{"compound": "Cu on Ga's site with added H near the interface of amorphous SiO2 on amorphous InGaZnO4", "system": "2.8 Å into the amorphous InGaZnO4 from interface 1", "method": "HISS", "remark": "one site in one model; a broken-symmetry spin state; not checked against measurements", "binding energy of H relative to a free H atom (positive if bound), Fermi level at the VBM of amorphous InGaZnO4 [eV]": 5.68}
{"compound": "non-crystalline In–Ga–Zn oxide with [In]:[Ga]:[Zn] = 1:3:2", "system": "O atom (of those within 4 Å) whose 1s level changes most at an O vacancy (charge 0)", "method": "HSE06 ΔSCF on r²SCAN geometries", "remark": "not checked against measurements; a learned potential made the glass; some sites include a lasting rearrangement of the glass", "O 1s XPS binding-energy shift from the element's mean in the defect-free film (32-site average) [eV]": 0.08, "O 1s binding energy minus its mean over O atoms in the defect-free film, lowest of 32 sites [eV]": -0.86, "maximum ΔE_B(O 1s) over 32 sites, referenced to the mean for O in the defect-free film [eV]": 0.94, "1σ spread of the O 1s core-level binding-energy shift over 32 sites [eV]": 0.44, "mean O 1s binding-energy shift of the 10 sites coordinated by 2 Ga and 1 Zn, referenced to the mean for O in the defect-free film [eV]": 0.00, "mean O 1s binding-energy shift of the 5 sites coordinated by 1 Ga and 3 Zn, referenced to the mean for O in the defect-free film [eV]": -0.24}
{"compound": "fragmentation of adsorbed SiH3CH3 into adsorbed SiH2CH3 and one hydrogen adatom on the Si-terminated (111) face of C54 TiSi2 precovered with chlorine at an areal density of 10.3 atoms/nm²", "system": "surface cell area 1.36 nm²", "method": "harmonic transition-state theory on rev-vdW-DF2", "remark": "this method missed its lab check on clean surfaces' barriers; the surface itself rearranges; the layer rearranges into a lower form than its reference; the layer has a lower arrangement that the search missed; the barrier may be too high, as the path starts above the reactants' lowest state; counts from the reactant's rearranged layer; the top may be too high, as its layer is in a higher form than the reactant's; may include a further rebuilding of the surface", "base-10 logarithm of the forward reaction rate constant in s⁻¹ at 200 °C": -4.4, "base-10 logarithm of the forward reaction rate constant in s⁻¹ at 300 °C": -1.7, "base-10 logarithm of the forward reaction rate constant in s⁻¹ at 400 °C": 0.2}
{"compound": "amorphous In-Ga oxide (In:Ga = 2:1)", "system": "Ga atom (bonded to 5 O; 3.87 Å from the defect) at two interstitial H from a split H2 (charge 0; as one H on metal and a hydroxyl; the metals nearest to either H are In at 1.7 Å, Ga at 2.5 Å, In at 2.7 Å, In at 2.8 Å and In at 3.0 Å)", "method": "DFT (r2SCAN)", "remark": "such values missed their lab check; a learned potential made the glass", "C_Q (e²qQ/h) of ⁷¹Ga [MHz]": 7.8, "quadrupolar asymmetry": 0.39}
{"compound": "Si(100)-(2×1)-H with singly H-terminated dimer atoms", "system": "reaction Si-H* + FeCp2 → Si-Fe(C5H5)* + CpH (ligand exchange on a hydrogen-ended surface), 1.18 nm² surface cell", "method": "transition-state theory on r²SCAN+rVV10", "remark": "not checked against measurements; a spin crossing wasn't calculated; the products lie above the transition state", "lg(k/s⁻¹), adsorbed state → TS, at 100 °C": -14.5, "lg(k/s⁻¹), adsorbed state → TS, at 200 °C": -8.7, "lg(k/s⁻¹), adsorbed state → TS, at 300 °C": -4.8, "lg(k/s⁻¹), adsorbed state → TS, at 400 °C": -2.1}
{"compound": "loss of the cyclic C(CHCH3)CHCHCHCH ligand from adsorbed Ir(cyclo-C(CHCH3)CHCHCHCH) to the Ir(211) surface, leaving Ir*", "method": "harmonic transition-state theory on RPBE//rev-vdW-DF2", "remark": "an adsorbate's ring lies on the surface, and has nearly left its metal; the saddle has no imaginary mode on a rigid slab", "base-10 logarithm of the forward reaction rate constant in s⁻¹ at 200 °C": 0.1, "base-10 logarithm of the forward reaction rate constant in s⁻¹ at 300 °C": 2.3, "base-10 logarithm of the forward reaction rate constant in s⁻¹ at 400 °C": 3.9}
{"compound": "a single Os adatom at a B step (with a triangular microfacet) of Os(0001)", "method": "RPBE", "energy at the lower step edge relative to the terrace [eV]": -0.555}
{"compound": "α-cristobalite SiO2(101) surface with 4.9 single silanol groups per nm²", "system": "band of the Si-O stretch of OH bonded to Si (mixed with the motion of the slab's own bonds; bend of OH bonded to Si; the higher in wavenumber of 2 such; 2 modes per cell) at the reacting site after the step O-HfBr3* + H2O → O-HfBr2(OH)* + HBr (earlier: HfBr4 binds at O-H and loses Br as HBr), cell area 1.6 nm²", "method": "r²SCAN+rVV10", "remark": "not checked against measurements; the product may have lower forms", "infrared intensity per cell for polarization perpendicular to the surface [km/mol]": 9.0}
{"compound": "RuSi", "space_group": "Pm-3m", "system": "dissolved Rh, rich limits set by the pure elements or spontaneous vacancies, ignoring other compounds", "method": "PBEsol on r²SCAN geometries", "remark": "the same calculation in r2SCAN missed its lab check; this route is in doubt", "Q (V_Ru mechanism, equilibrium, Ru-rich, from the most stable site) [eV]": 5.40, "equilibrium activation energy for diffusion by the Si vacancy mechanism, relative to its most stable site (Ru-rich limit) [eV]": 3.75, "equilibrium activation energy for diffusion by the Ru vacancy mechanism, relative to its most stable site (Si-rich limit) [eV]": 4.48, "Q (V_Si mechanism, equilibrium, Si-rich, from the most stable site) [eV]": 6.51}
{"compound": "fluorinated anatase TiO2(101), with 10.3 F per nm²", "system": "reaction Ti* + F* + SiI4(g) → TiI* + SiFI3(g) at a top Ti atom (originally bonded to 4 O and 2 F), 1.16 nm² cell", "method": "RPBE//r²SCAN+rVV10", "remark": "not checked against measurements", "ΔE_uptake of the ligand [eV]": -0.10}
{"compound": "In2O3 with an amorphous structure", "system": "O atom (bonded to 4 In at 2.10 to 2.49 Å) (the lower in coupling of 2 such), defect-free, melt-quenched sample 6", "method": "LAK on r²SCAN geometries", "remark": "such values missed their lab check; a learned potential made the glass", "nuclear quadrupole coupling constant C_Q of ¹⁷O [MHz]": 2.29}
{"compound": "carbon", "space_group": "No. 227", "system": "Al_C-Al_C associate, charge +1, spin 1/2, about Cs symmetry, nucleus: C with 4 C at 1.53 to 1.56 Å, 2.4 Å from the atom with the most spin", "method": "PBEsol on HSE06 geometries", "isotropic HFCC for ¹³C [MHz]": 11.3, "dipolar part of the ¹³C hyperfine interaction, (A∥ − A_iso)/2 [MHz]": 3.87, "spin-up minus spin-down electron count in the atom's Voronoi cell [electrons]": 0.027}